DFT results

Formula	Case	Theory	Shortest B–Rh bond length between adsorbate and surface [angstrom]	Shortest H–Rh bond length between adsorbate and surface [angstrom]	Length of the longest B-H bond within the adsorbed species [angstrom]
BH3/Rh(111) with 1.3 acac nm⁻² preadsorbed	1.57 nm² cell, acac: acetylacetonate	rev-vdW-DF2	2.12	1.81	1.32